rev-vdW-DF2 run on Se adatom on free-standing monolayer 2H-MoS2 (remark: not checked against measurements) finished: E_f(q = 0), referenced to bulk Se = 1.18 eV